Computed values

Within PET-MAD-S 1.6 (machine-learned potential), zinc blende CaAs is found to have an energy relative to the P-62m phase of 822.0 meV atom⁻¹.
the Ca-In compound Ca$_2$In (No. 139) was studied in r²SCAN+rVV10 (remark: doubtful: it includes the strain energy of another functional's geometry), where its energy relative to the P-62m phase equals 46.82 meV atom⁻¹.
Within MACE-MPA-0 (machine-learned potential), the cobalt nickel arsenide CoNiAs (No. 129) is found to have an energy relative to the P-62m phase of -38.04 meV atom⁻¹.
the Mg-Y-Pd compound MgYPd (No. 194) was studied in LDA (remark: doubtful: it includes the strain energy of another functional's geometry), where its energy relative to the P-62m phase equals 87.33 meV atom⁻¹.